Simulation summary

r²SCAN predicts that Li₂TbTl [Fm3̄m] (temperature: 300, doping: 20) (remark: 4f levels left out) has an electron m*_cond at n = 10²⁰ cm⁻³ and 300 K of 0.37 m₀, a complexity factor (n-type, 10²⁰ carriers/cm³, 300 K) of 9.5, a conductivity effective mass at a hole concentration of 10²⁰ cm⁻³ and 300 K of 0.39 m₀ and a p-type Fermi surface complexity factor N_v*K* at 10²⁰ cm⁻³ and 300 K of 2.9.